When hydrogen transfer to the surface (SiH3CH3* → SiH2CH3* + H*) on Si-terminated Mo3Si(110) with an initial Si adatom density of 17.7 nm⁻² (1.35 nm² cell) is calculated with rev-vdW-DF2 (remark: the search may have missed a lower arrangement of the layer), the Si-H distance in the transition state (breaking bond) is 1.75 Å, the magnitude of the transition state's imaginary frequency (rigid slab) is 189 cm-1, the net Bader charge on the adsorbate in the transition state is -0.24 e and the zero-point correction to the forward barrier is -0.07 eV. We ran rev-vdW-DF2 on conversion of the ring species cyclo[CH(CH3)CH2N(CH3)2SiHO]* to cyclo[CH(CH3)CH2N(CH3)2SiO]* with release of H* onto Ni(111) and found that its Si-H distance in the transition state (breaking bond) is 1.94 Å, its magnitude of the transition state's imaginary frequency (rigid slab) is 271 cm-1, its net Bader charge on the adsorbate in the transition state is 0.60 e and its zero-point correction to the forward barrier is -0.04 eV. When the dissociation of adsorbed SiH3N(CH3)2 into adsorbed SiH2N(CH3)2 and adsorbed H on the Si-terminated (011) surface of MnP-type RhSi (b < a < c setting) precovered with 10.1 F per nm² (1.58 nm² cell) is calculated with rev-vdW-DF2 (remark: the layer has a lower arrangement that the search missed; the surface itself rearranges; counts from the reactant's rearranged layer; may include a further rebuilding of the surface), the Si-H distance in the transition state (breaking bond) is 1.87 Å, the magnitude of the transition state's imaginary frequency (rigid slab) is 283 cm-1, the net Bader charge on the adsorbate in the transition state is 0.46 e and the zero-point correction to the forward barrier is -0.03 eV.